Computed values

crystal & symmetry & case & method & result \\
\hline
Au3Li & Pm-3m & recoil-free γ-ray resonance absorption by gold-197 & r²SCAN & Au quadrupole splitting -1.17 mm/s; principal EFG component Vzz at the Au site -11.1 ×10²¹ V/m²; ηQ(Au) 0.00 \\
AuIrTi6 & Pm-3 & recoil-free γ-ray resonance absorption by iridium-193 & r²SCAN & Ir quadrupole splitting 0.18 mm/s; principal EFG component Vzz at the Ir site 1.06 ×10²¹ V/m²; ηQ(Ir) 0.85 \\
Au4Tm & I4/m & recoil-free γ-ray resonance absorption by gold-197 & r²SCAN & Au quadrupole splitting -0.91 mm/s; principal EFG component Vzz at the Au site -8.08 ×10²¹ V/m²; ηQ(Au) 0.65 \\
IrNi2Sc & P4/mmm & recoil-free γ-ray resonance absorption by iridium-193 & r²SCAN & Ir quadrupole splitting -1.91 mm/s; principal EFG component Vzz at the Ir site -12.4 ×10²¹ V/m²; ηQ(Ir) 0.00 \\